Crystal, Space group, Case, Theory, Result
KMnBr6, R-3, -, r2SCAN, density 3.670 g/cm³; mean distance to the nearest neighbour 2.561 Å; lattice constant a 6.981 Å; mean distance from the Mn site to its 6 nearest neighbours 2.432 Å
CoNi₃Cu₄, P-4m2, -, PET-OMat-S (machine-learned potential), shear modulus (Hill average) 68.06 GPa; Young's modulus (Hill average) 180.7 GPa; elastic constant C11 223.8 GPa; elastic constant C12 149.8 GPa; elastic constant C13 149.0 GPa; elastic constant C33 226.0 GPa
RuSb₄, C222₁, -, PBEsol, volume 25.0 Å³ per atom
Zr₃NiO, Cmcm, (010) plane strained biaxially by +2.25%, PBEsol+DMFT, largest lasting moment of a d shell in the paramagnet 0.039 μB; largest instantaneous moment of a d shell 1.058 μB; mass enhancement of the quasiparticles 1.057